1. C2/m Ni3Sn4(001) on Fm-3m NiO(100): r²SCAN+rVV10 with HSE06 band edges (remark: this method failed a lab check: a barrier's change between two metals on one substrate) electron injection barrier 1.96 eV, hole injection barrier 2.67 eV
2. Ge(100) covered by ErH2: r²SCAN with HSE06 band edges (remark: this method failed its lab check; 4f levels left out) electron injection barrier 0.20 eV, hole injection barrier 0.45 eV
3. Ag(001) on Mg2SiO4(100) (olivine structure): r²SCAN+rVV10 with HSE06 band edges electron injection barrier 3.43 eV
4. W(110) on CaTiO3(100) (orthorhombic perovskite structure): r²SCAN+rVV10 with HSE06 band edges electron injection barrier 0.13 eV
5. a-B<sub>2</sub>O<sub>3</sub> on top of InP: r²SCAN with hybrid band edges (remark: a learned potential made the glass; this method failed its lab check) conduction band offset (B<sub>2</sub>O<sub>3</sub> relative to InP) 5.051 eV, valence band offset (barrier for holes) 4.004 eV
6. Zr<sub>5</sub>Si<sub>3</sub> deposited on Si(001): r²SCAN with HSE06 band edges (remark: this method failed its lab check) electron injection barrier 0.28 eV, hole injection barrier 0.84 eV
7. Pt(001) on GaN(11−20) (wurtzite structure): r²SCAN+rVV10 with HSE06 band edges electron injection barrier 1.60 eV; vs expt.: Pt on GaN: Schottky barrier for electrons 0.81 eV (film, 1e+18 carriers per cm³, effective barrier, n+ GaN, conventional HCl/buffered HF clean, interfacial native oxide, forward I-V)
8. a-BO<sub>0.91</sub>N<sub>0.39</sub> on top of Si: r²SCAN with hybrid band edges (remark: a learned potential made the glass; this method failed its lab check) conduction band offset (BO0.91N0.39 relative to Si) 3.81 eV, valence band offset (barrier for holes) 3.181 eV